ordered Ta1.5Nb0.5Ru [P1]
functional: r2SCAN+SOC
remark: doubtful: it includes the strain energy of another functional's geometry
relative energy vs. Amm2 ordering: -1.020 meV/atom

GaAl3P2As2 [C2]
functional: BEEF-vdW
relative energy vs. Amm2 ordering: -0.047 meV/atom

B2PN [Cmm2], Pmm2 atomic arrangement with 67% mixed pairs
functional: LDA
remark: doubtful: it includes the strain energy of another functional's geometry
relative energy vs. Amm2 ordering: 12.53 meV/atom

GaAl3SbPAs2 [Imm2], Imm2 atomic arrangement with 50% mixed pairs
functional: PBEsol
relative energy vs. Amm2 ordering: 15.42 meV/atom

intermetallic WMoRu5Ir [C2]
functional: SOGGA11
remark: doubtful: it includes the strain energy of another functional's geometry
relative energy vs. Amm2 ordering: 0.306 meV/atom